First-principles data

A substitutional Mg dopant adjacent to a substitutional B dopant (Mg_C–B_C) in carbon [Fd-3m] (defect charge 0, Cs symmetry, near-C3v geometry) was studied in HSE06 at r2SCAN's lattice, where its average B–C bond length over 3 bonds to the defect B equals 1.518 Å.